| Compound | Symmetry | System | Theory | Remark | Result |
|---|---|---|---|---|---|
| TiMoN | Imma, orthorhombic | - | DFT (PBE) | doubtful: the average over energy may be far from the value at the Fermi level itself, and can even change the other way | density of electronic states g(E) within roughly 0.4 eV on either side of the Fermi level 0.594 states/eV per atom |
| Bi2O2Se | I4/mmm, tetragonal | (001) biaxial strain, ε = -0.8% | MACE-MPA-0 (machine-learned potential) | - | lowest zone-center optical phonon frequency (negative if imaginary) 42.67 cm^-1 |
| ordered Sn0.5Ge0.25Si0.25O2 | Cmm2, orthorhombic | - | DFT (PBE) | - | lowest zone-center optical phonon frequency (negative if imaginary) 137.6 cm^-1 |
| SrGaGeH | P3m1, trigonal | (10-10) biaxial strain, ε = -2% | PET-OMat-S+D3(BJ) (machine-learned potential) | - | lowest zone-center optical phonon frequency (negative if imaginary) 130.4 cm^-1 |